Calculated properties

## free-standing (100) slab of nonpolar orthorhombic (Pbcn) Hf0.5Zr0.5O2 with 5 cation layers, orientation given in the axes of a 4.9 × 5.7 × 5.2 Å cell, Hf planes alternating with Zr planes, both faces clean
r2SCAN+rVV10 results
remark: not checked against measurements; the k-mesh can miss a band edge
electron affinity (from the bulk band edge, mean of both faces): 2.75 eV

## vacuum-separated ZrO2 (001) slab containing 6 cation layers and constructed from the monoclinic structure (space group P21/c), bare 1×2 slab
one-shot HSE06 on r2SCAN+rVV10 orbitals and geometries results
remark: not checked against measurements; the k-mesh can miss a band edge
electron affinity (from the bulk band edge, mean of both faces): 3.33 eV

## free-standing (010) slab of polar orthorhombic (Pca21) HfO2 with 6 cation layers, polar c direction, ε_∥ = +3% (biaxial), both faces bare
r2SCAN+rVV10 results
remark: not checked against measurements; it may have no barrier to the lower form; only metastable; the k-mesh can miss a band edge
electron affinity (from the bulk band edge, mean of both faces): 3.22 eV